Simulation summary

crystal  space group  theory  result
monoclinic Rb$_{2}$Li$_{2}$PaTe$_{4}$  C2/m  r²SCAN+rVV10  electron mass parallel to the b-axis 2.7 mₑ; electron effective mass m$_{e}$* at 4° from c 27 mₑ
monoclinic Li$_{2}$CeMgSe$_{4}$  P2/m  r²SCAN  electron mass parallel to the b-axis 12 mₑ
RbAg2PS4  I-42m  r²SCAN+rVV10  electron eff. mass (ab plane) 0.24 mₑ; electron effective mass along [001] 0.33 mₑ
Ca3DySb3  Cc  r²SCAN+rVV10  effective mass of conduction electrons along a direction inclined 17° to the reciprocal lattice vector a* 1.1 mₑ; electron mass parallel to the b-axis 1.1 mₑ; electron effective mass m$_{e}$* at 17° from c 1.9 mₑ
trigonal KLi$_{2}$LaSb$_{2}$  P-3m1  r²SCAN+rVV10  electron eff. mass (ab plane) 0.62 mₑ; electron effective mass along [001] 1.4 mₑ
monoclinic Cs$_{2}$RbUSe$_{4}$  P2/m  r²SCAN+rVV10  electron mass parallel to the b-axis 2.8 mₑ; electron effective mass at 2° from [101] 22 mₑ
monoclinic Li$_{4}$PbPdO$_{6}$  C2  r²SCAN  electron effective mass at 7° from [101] 0.83 mₑ; electron mass parallel to the b-axis 2.1 mₑ; electron effective mass at 5° from [10−1] 8.6 mₑ
trigonal Tl$_{3}$CuMn$_{2}$Cl$_{8}$  P-3m1  r²SCAN+U+rVV10  electron eff. mass (ab plane) 1.4 mₑ; electron effective mass along [001] 1.0 mₑ
hexagonal CaPdO$_{3}$  P6$_{3}$22  r²SCAN  electron eff. mass (ab plane) 7.1 mₑ; electron effective mass along [001] 1.5 mₑ
Rb3PaPu3Se8  R-3m  r²SCAN+rVV10  electron eff. mass (ab plane) 30 mₑ
monoclinic LaMoO$_{4}$Br  Pc  r²SCAN  electron effective mass along [001] 2.0 mₑ; electron mass parallel to the b-axis 4.5 mₑ
trigonal Na$_{2}$AcIrH$_{8}$  P-3m1  r²SCAN  electron eff. mass (ab plane) 0.81 mₑ; electron effective mass along [001] 0.40 mₑ
triclinic C$_{7}$H$_{15}$B$_{10}$N  P-1  r²SCAN+rVV10  electron effective mass m$_{e}$* at 15° from c 2.8 mₑ; electron effective mass at 23° from [1−10] 5.2 mₑ; electron effective mass at 13° from [110] 15 mₑ
monoclinic Ba$_{2}$PaP$_{3}$  C2/m  r²SCAN+rVV10  electron effective mass at 5° from [101] 0.45 mₑ; electron mass parallel to the b-axis 0.55 mₑ; electron effective mass at 3° from [10−1] 1.3 mₑ
monoclinic C$_{8}$H$_{5}$ClN$_{2}$O$_{2}$  P2$_{1}$/c  r²SCAN+rVV10  electron mass parallel to the b-axis 9.3 mₑ; effective mass of conduction electrons along a direction inclined 8° to the reciprocal lattice vector a* 44 mₑ
LiTlRuBr6  P312  r²SCAN+rVV10  electron eff. mass (ab plane) 12 mₑ; electron effective mass along [001] 35 mₑ